DFT results

| compound | space group | theory | computed band gap [eV] | experimental value |
|---|---|---|---|---|
| H2O (dihydrogen monoxide) | P42nm, No. 102 | LDA | 5.50 | H2O (ice, P63/mmc): optical gap = 7.4 eV (ultraviolet absorption edge) |